At the DFT-r2SCAN level, RhPtZn in No. 8 shows a theoretical E_gap with SO coupling of 0.00 eV.
According to r2SCAN+rVV10, Ca4Sb2Te in I-42d has a ⟨V_Bader⟩(Ca) of 15.3 Å^3, a ⟨V_Bader⟩(Sb) of 50.4 Å^3 and a ⟨V_Bader⟩(Te) of 48.0 Å^3.